DFT results

Compound; Space group; Functional; Theoretical bandgap [eV]
Sb4 Se8 Si1; F-43m; TPSSh; 1.1